Simulation summary

r2SCAN + SOC run on Zr2Ni2GaSb [I-42d, no. 122], holes (remark: The undoped crystal's own electrons and holes change the coefficient by 10 μV/K or more up to 10¹⁸ per cm³ at 600 K and up to 10²⁰ at 900 K, and the second set's often at heavier doping and lower temperature too. Those values, of which some even have their sign reversed, hang on the gap, and on giving electrons and holes the same relaxation time. HSE06 gives these bands a gap of 0.71 eV) finished: thermoelectric power at room temperature and a carrier density of 1e+18 cm⁻³ = 689 uV/K, thermoelectric power at room temperature and a carrier density of 1e+19 cm⁻³ = 491 uV/K, thermoelectric power at room temperature and a carrier density of 1e+20 cm⁻³ = 295 uV/K, thermoelectric power at room temperature and a carrier density of 1e+21 cm⁻³ = 119 uV/K